Calculated properties

| Compound | System | Method | Work function at a coverage of 0.9 per nm² [eV] | Layer-averaged Bader charge of the adsorbates at a surface density of 0.9 nm⁻² [e] | Work function at a coverage of 3.7 per nm² [eV] | Layer-averaged Bader charge of the adsorbates at a surface density of 3.7 nm⁻² [e] | Work function at a coverage of 5.5 per nm² [eV] | Layer-averaged Bader charge of the adsorbates at a surface density of 5.5 nm⁻² [e] |
|---|---|---|---|---|---|---|---|---|
| CH on Ir(211) | slab cell with a surface area of 1.09 nm² | rev-vdW-DF2 | 5.37 | -0.35 | 4.97 | -0.38 | 4.71 | -0.37 |